We ran ωB97X-V on the transition state of the gas-phase protolysis Ni(acac)2 + HI → Ni(acac)I + Hacac (triplet path; Hacac: acetylacetone (enol), acac: acetylacetonate) and found that its distance between the H and O atoms of the bond being made is 1.22 angstrom and its BO_Mayer(H–O) of the forming bond is 0.39.
We ran ωB97X-D3(BJ) on the reactant complex of the gas-phase protolysis Si(OCH3)2(OH)2 + H2O → Si(OCH3)(OH)3 + CH3OH (singlet) and found that its separation of the hydrogen and oxygen atoms between which the reaction forms a bond is 1.96 angstrom and its hydrogen-oxygen bond order from Mayer analysis for the bond that the reaction forms is 0.04.